Within rev-vdW-DF2//r2SCAN+rVV10, the reaction O-H* + AlMeCl2 → O-AlCl2* + CH4 (first ligand exchange) on hydroxylated m-HfO2(-111) slab carrying 2.3 terminal OH and 2.3 bridging OH groups per square nanometre (slab area 1.31 nm² per cell) (remark: not checked against measurements) is found to have an energy change on reactant adsorption (adsorbed minus separated) of -2.69 eV, an E(separated products) − E(separated reactants) of -3.25 eV, a net energy change from isolated reactants to isolated products at the most favorable site examined of -3.43 eV, an energy of reaction with all products still adsorbed, relative to the isolated reactants of -3.35 eV and a volatile by-product desorption energy of 0.09 eV.

The N–Ca complex (N_{O}–Ca_{La}) in rhombohedral perovskite lanthanum aluminium oxide (charge +2, atom: N with 2 O at 1.51 Å, 1 Al at 1.84 Å, 1 Ca at 2.29 Å and 3 La at 3.17 to 3.24 Å, part of the defect) was studied in HSE06 ΔSCF on r2SCAN geometries (remark: such values missed their lab check), where its N 1s XPS chemical shift vs. N on the O site (q = -1) equals 6.72 eV.

gaseous GeH4 (name: germane) was studied in binary-encounter-Bethe (BEB) theory on G0W0 levels//ωB97X-D3(BJ) (remark: not checked against measurements), where its total electron-impact ionization cross section at 15 eV equals 0.820 Å², its total electron-impact ionization cross section at 20 eV equals 2.29 Å², its total electron-impact ionization cross section at 30 eV equals 4.17 Å², its total electron-impact ionization cross section at 50 eV equals 5.25 Å², its total electron-impact ionization cross section at 70 eV equals 5.24 Å² and its total electron-impact ionization cross section at 100 eV equals 4.83 Å².

Within DFT (PBEsol), the band of the bend of OH bonded to Al and Hf (the lower in wavenumber of 2 such; one mode per cell) at the reacting site after the step O-H* + HfCl4 → O-HfCl3* + HCl on (OH + H)/AlN(10-10) at full coverage (one OH atop each surface Al, one H atop each surface N) (supercell cross-section 0.9 nm²) (remark: not checked against measurements; the product may have lower forms; less sure, as it couples to atoms that were held; rough, from few k-points) is found to have a sum of the two in-plane components of the infrared intensity per cell of 75 km/mol.

Within BEEF-vdW on rescaled rev-vdW-DF2 geometries, subsurface interstitial S under the Sc-terminated ScSi(010) surface (axes c < a < b, 1.7 S atoms/nm², most stable site up to 2.15 Å deep) (remark: the same calculation in rev-vdW-DF2 missed its lab check on pure metals; run without spin, though it may be magnetic; metastable, as a structure with a displaced host atom lies over 1 eV lower) is found to have an absorption energy (S referenced to gas-phase H2S − H2, negative = exothermic) of 1.87 eV and a ΔE relative to on-surface S of 4.02 eV.

Within transition-state theory on r2SCAN+rVV10, the reaction AlCl3(g) → AlCl2* + Cl* (dissociative adsorption) at two bonded surface atoms (bare Ge and bare Ge) on H-covered Ge(110) surface, apart from the reacting sites (periodic surface cell, 1.36 nm²) (remark: this method missed its lab check on barriers) is found to have a log10 of the rate constant in s⁻¹ from the adsorbed state at 300 °C of 10.6, a log10 of the rate constant in s⁻¹ from the adsorbed state at 400 °C of 10.9 and a log10 of the rate constant in s⁻¹ from the adsorbed state at 500 °C of 11.1.

the [Pt(C2H4NO2)(OH)(H2O)] species in an aqueous medium (square planar, singlet, ligand bound by 1 amine N and 1 carboxyl O; ligand, in any protonation state: glycinate) was studied in ωB97M-V/SMD//B3LYP-D4 with no outer waters, where its Wiberg bond index (WBI) for Pt–N(amine) equals 0.50, its ligand carboxyl O–Pt Wiberg bond order equals 0.34, its Pt–OH Wiberg bond index equals 0.50 and its WBI for the Pt–O_water bond equals 0.29.

The Y–La complex (Y_{Zr}–La_{Hf}) in hafnium zirconate (space group Pc, #7) (polar orthorhombic phase, Hf and Zr in alternate (001) planes, charge -1, spin 1/2, about C1 symmetry, nucleus: La with 8 O at 2.22 to 3.07 Å, part of the defect, 4.71 Å from the atom with the most spin) was studied in PBEsol on HSE06 geometries (remark: this charge is never the stable one; the defect's images may have set the spin's place; the isotropic part lacks core polarization), where its ¹³⁹La Fermi contact hyperfine coupling equals 17.8 MHz and its ¹³⁹La dipolar hyperfine term A_dip (A∥ = A_iso + 2A_dip) equals 23.1 MHz.

CHCHCHCHCCH(ads) on Cu(111) was studied in optB88-vdW//rev-vdW-DF2 (remark: the same calculation in rev-vdW-DF2 missed its lab check), where its formation energy ΔE_f with respect to gaseous CH4 and H2 equals 8.66 eV.

interstitial Zn in amorphous W39Si23N38 (initially placed in the largest voids and relaxed, averaged over sites) was studied in DFT (r2SCAN) (remark: not checked against measurements; a learned potential made the glass; an estimate, as the glass settled further at some sites; the glass settled further at some sites), where its formation energy in the Zn-rich limit (bulk Zn reference) equals 0.18 eV.

Within r2SCAN+rVV10, the reaction O-Hf(C5H5)(NMe2)2* + H2O → O-Hf(C5H5)(NMe2)(OH)* + HNMe2 (co-reactant's ligand exchange; following O-H* + HfCp(NMe2)3 → O-Hf(C5H5)(NMe2)2* + HNMe2; the grafted Hf is bonded to two O of the surface) on hydroxylated monoclinic ZrO2(-111) with 4.5 bridging OH/nm² (periodic surface cell, 1.33 nm²) (remark: this method missed its lab check on barriers; a higher saddle may lie on the way; the barrier may be largely the molecule's release from another site; the path ends above the lowest product, and the step's own rise may be far lower) is found to have an overall energy barrier including desorption (largest rise from any state to a later one) of 1.01 eV.

the N_Si–H complex near the Si(001)/HfO2 interface (d = 8.2 Å into Si, interface 2: lower Si(001)/HfO2) was studied in hybrid DFT (HSE06) (remark: one site in one model; the passivant doesn't stay bonded at the defect), where its net spin magnetic moment in charge state 0 equals 0.00 μ_B.